Computed values

With CCSD(T)//ωB97X-D3(BJ), we obtain for the gas-phase dissociative electron attachment e⁻ + AlMe(OH)2 → Al(OH)2 + CH3⁻ (remark: not checked against measurements) a thermodynamic threshold energy at 0 K of 3.54 eV.
Calculations on the gas-phase dissociative electron attachment e⁻ + GeMe3(CF3) → GeMe2(CF3)⁻ + CH3 with ωB97M-V//ωB97X-D3(BJ) (remark: not checked against measurements) yield a thermodynamic threshold energy at 0 K of 1.40 eV.
With r2SCAN-D4//ωB97X-D3(BJ), we obtain for the gas-phase ion-pair formation e⁻ + RuCpEt(CO) → RuCp(CO)⁺ + C2H5⁻ + e⁻ (remark: not checked against measurements) a thermodynamic threshold energy at 0 K of 9.88 eV.
With CCSD(T)//ωB97X-D3(BJ), we obtain for the gas-phase dissociative electron attachment e⁻ + V(NMe2) → V + NMe2⁻ (remark: not checked against measurements; a ground state's spin is unsure) a thermodynamic threshold energy at 0 K of 2.47 eV.